RhCl(PF3)2_ads + BH2_ads → Rh(PF3)2_ads + BH2Cl_ads over Rh(100) by rev-vdW-DF2 (remark: this method puts whole depositions too far uphill; a bond is so stretched that an adsorbate may be little more than its pieces; a ligand is bound by another atom than usual) => ΔE$_{rxn}$ (species adsorbed separately) 0.84 eV